DFT results

Q: What does GGA-PBEsol give for Ca₄Mg₃ (R3̄)?
A: The calculated bandgap energy is 0.0 eV.

Q: What does HSE06 give for the (010) face of IrCo₂Cu₂Al₅ (C2/m) (8.0 Å thick film)?
A: The calculated bandgap energy is 0.0 eV.